Simulation summary

* monoclinic HfO₂, F substitutional on O adjacent to a C substitutional on O, charge +2, spin 1/2, on the O site with 3 Hf at a mean 2.08 Å and the O site with 3 Hf at a mean 2.08 Å, about C1 symmetry, nucleus: Hf with 7 O at 2.03 to 2.23 Å, 3.14 Å from the atom with the most spin: HSE06 (remark: the isotropic part lacks core polarization) principal ¹⁷⁷Hf hyperfine value (smallest in size) 25.8 MHz, principal ¹⁷⁷Hf hyperfine value (middle in size) 26.4 MHz, principal ¹⁷⁷Hf hyperfine value (largest in size) 32.0 MHz
* HfZrO4 (space group Pc), interstitial O next to interstitial O, polar orthorhombic phase, Hf and Zr in alternate (001) planes, charge -1, spin 1/2, about C1 symmetry, nucleus: Hf with 8 O at 2.03 to 2.31 Å, 4.31 Å from the atom with the most spin: HSE06 (remark: this charge is never the stable one; the isotropic part lacks core polarization) principal ¹⁷⁷Hf hyperfine value (smallest in size) 5.44 MHz, principal ¹⁷⁷Hf hyperfine value (middle in size) 5.53 MHz, principal ¹⁷⁷Hf hyperfine value (largest in size) 17.2 MHz